Calculated properties

We ran PBE+rVV10L on the (101̄0) cinnabar HgTe surface (15.1 Å thick layer) (remark: doubtful: it includes the strain energy of another functional's geometry) and found that its surface energy is 0.32 J/m².
When the (112̄0) trigonal ordered Hg₀.₅Zn₀.₅Se surface in P3m1 (6.2 Å thick layer) is calculated with DFT (PBEsol), the surface energy is 0.23 J/m².
We ran DFT (PBEsol) on the (112̄0) hexagonal CuCo surface in P6̄m2 (8.6 Å thick layer) and found that its surface energy is 2.35 J/m².
We ran TPSS on the (010) orthorhombic ordered Ge₀.₅Sn₀.₅O₂ surface in Cmmm (6.6 Å thick layer) (remark: doubtful: it includes the strain energy of another functional's geometry) and found that its surface energy is 0.86 J/m².
When the (100) alpha-ZrSi surface in Pnma (10.4 Å thick layer) is calculated with MACE-MPA-0 (machine-learned potential), the surface energy is 2.20 J/m².
When the (100) monoclinic ordered Zr₀.₅Ti₀.₅Ge₀.₅Si₁.₅ surface in C2 (4.3 Å thick layer) is calculated with PET-MAD-S 1.6 (machine-learned potential), the surface energy is 1.33 J/m².
We ran r2SCAN meta-GGA on the (010) monoclinic ordered Ga₁.₅Al₀.₅NP surface in Cm (8.8 Å thick layer) and found that its surface energy is 0.89 J/m².
We ran DFT (PBE) on the (010) orthorhombic Mo₂Ti surface in Fmmm (11.4 Å thick layer) and found that its surface energy is 2.40 J/m².
When the (110) surface of CrAu4 in I4/m (4.6 Å film) is calculated with DFT (PBE), the surface energy is 0.94 J/m².
We ran PET-OMat-S (machine-learned potential) on the (001) rocksalt SiC surface (16.2 Å thick layer) and found that its surface energy is 1.20 J/m². In experiments on SiC (phase not stated), the mean surface energy is 2.8 J/m² (ceramic).
We ran EAM (force field) on the (0001) dhcp Au surface (16.7 Å thick layer) and found that its surface energy is 0.78 J/m². Experimentally, Au (Fm-3m) has a mean surface energy of 1.39 J/m² (polycrystal).
When the (100) surface of Ti2CN in Pmmn (4.5 Å film) is calculated with DFT (PBEsol), the surface energy is 3.67 J/m².
When the (100) surface of GeSc2Te4 in I-4m2 (5.9 Å film) is calculated with DFT (PBEsol) (remark: doubtful: it includes the strain energy of another functional's geometry), the surface energy is 0.26 J/m².
When the (100) monoclinic NiCo₄Fe₂ surface in C2/m (5.0 Å thick layer) is calculated with MEAM (force field), the surface energy is 2.26 J/m².
When the (110) rocksalt NaBr surface in Fm3̄m (8.4 Å thick layer) is calculated with DFT (PBEsol), the surface energy is 0.29 J/m². In experiments on NaBr (Fm-3m), the surface energy is 0.178 J/m² ((001) face, extrapolated to 0 K, cleavage or contact angle).
When the (100) surface of Co3Pd in Imm2 (7.7 Å film) is calculated with DFT (PBEsol), the surface energy is 2.47 J/m².